{"formula": "WPBr", "sg": "R3m", "case": "free-standing 2D crystal, 1 layer", "xc": "PBE+D3(BJ)", "remark": "doubtful", "electron affinity [eV]": 5.6}